Computed values

We ran r²SCAN on CoAl (Pm-3m) (under a constant hydrostatic pressure of 8 GPa, in shear on (110) along [001], other stresses relaxed, stress and strain counted from the hydrostatic state) (remark: run without spin, though a magnetic state lies lower at the highest stress) and found that its lowest phonon frequency (over a small supercell's wavevectors without the translations, negative if imaginary, at 24.5% shear strain) is 1.93 THz.